With GGA-PBEsol, we obtain for SrMg₂NiF₈ [P2/m] a bulk modulus of 88 GPa.
With MACE-MPA-0 (machine-learned potential), we obtain for Sc₄SnSbTe₂ [P2/m] a bulk modulus of 60 GPa.